Computed values

Formula	Symmetry	System	Theory	Remark	Result
CoSi2	Fm-3m	Sc on Si's site	optB86b-vdW on r²SCAN geometries	not checked against measurements	heat of solution of scandium (references: bulk Sc and bulk Si) 0.35 eV
HCHO on Ru(0001) in the presence of preadsorbed acac (2.5 ligands/nm²)	-	1.59 nm² cell, acac: acetylacetonate	optB88-vdW//rev-vdW-DF2	the same calculation in rev-vdW-DF2 missed its lab check on clean surfaces; the clean surface's cell may differ in width	E_ads − E_ads(clean surface), positive if weaker 0.09 eV
K-doped tetragonal (P42/nmc) HfO₂ with K on 6.25% of cation sites and compensating vacancies on 4.69% of O sites	-	stress-free, one quasi-random Hf30K2O61 cell	DFT-r2SCAN	the same calculation in r2SCAN+rVV10 missed its lab check; the polar phase is strongly distorted; the tetragonal cell is distorted, and is tetragonal only on average	ΔE relative to the polar Pca2_1 phase -53.2 meV per formula unit
amorphous In-Ga-Zn oxide (In:Ga:Zn = 3:1:1)	-	O atom (bonded to 2 In and 1 Ga; 2.77 Å from the defect) at an O vacancy holding two H (charge 0; as two H on metals; the missing O was bonded to 2 In and 1 Ga; nearest metals In at 1.8 Å, Ga at 2.0 Å, In at 2.9 Å, Zn at 3.1 Å and In at 3.3 Å)	DFT-r2SCAN	such values missed their lab check; a learned potential made the glass; includes a lasting rearrangement of the glass	nuclear quadrupole coupling constant C_Q of ¹⁷O 6.01 MHz; quadrupole asymmetry parameter η 0.02
adsorbate-free Co (0001) facet	-	O atom (bonded to N, and to Co of the surface) of intact adsorbed N2O, coverage 1.19 per nm²	r²SCAN ΔSCF on r²SCAN+rVV10 geometries	at best metastable, as a reacted form is lower	O 1s BE (vs. E_F, one-point calibration to experiment) 530.10 eV
Ge(111), with one H on each top Ge atom, after adsorbing 6.4 H per nm²	-	1.25 nm² cell	r²SCAN+rVV10	a rebuilt layer, which a real surface needn't reach; this method missed its lab check on level shifts	vacuum potential energy step change from the unmodified surface, relative to the deep-slab potential 0.00 eV
gas-phase dissociative electron attachment e⁻ + BMe2(OPh) → BMe2⁻ + OPh	-	-	ωB97M-V//ωB97X-D3(BJ)	not checked against measurements	E_th (thermochemical, 0 K) 5.05 eV
low-density a-SiO₂	-	reaction Si-O + HCl → Si-Cl + H-O of one molecule with one Si-O bond, at one 1.62 Å bond picked for a low transition state, with the attacked Si bonded to 4 O, and the leaving O to 2 Si at an angle of 129° to the bond	r²SCAN on r²SCAN+rVV10 geometries	barely checked against measurements; the glass is a bond-switching model; probably about 0.2 eV too low, to judge by coupled cluster on molecules; the attacked bond doesn't fully break	E(TS) − E(free molecule) − E(empty glass) 0.83 eV; E_a (from the molecule's lowest state next to the bond) 0.98 eV